Calculated properties

Crystal  Symmetry  System  Functional  Remark  Result
ordered Al0.25In0.25Ga0.5Sb  No. 156  1 + 1 superlattice  rSCAN  doubtful: it includes the strain energy of another functional's geometry  formation energy -0.23 eV/atom
Cs4PdPtC4  No. 164  1 + 1 superlattice  HSE06@PBE  -  calculated band gap 2.43 eV
Ta2SiS2  -  isolated sheet, two layers, turned 180°, S over S  PBE+D3(BJ)  -  work function 5.09 eV
Ti3Al  P63/mmc  -  GGA-PBEsol  -  DOS within ~0.4 eV of EF 0.991 states/eV per atom
ordered NiSi0.25Ge0.75  No. 6  -  LDA  doubtful: it includes the strain energy of another functional's geometry  formation energy -0.41 eV/atom
PdNiTe2Se2  No. 10  1 + 1 superlattice  GGA-PBE  -  B0 48 GPa
NbMoSe4  P-6m2  -  GFN1-xTB (tight binding)  -  volume per atom 18.8 Å³ per atom
WRu2Co  No. 187  -  MACE-MPA-0 (machine-learned potential)  -  formation energy 0.12 eV/atom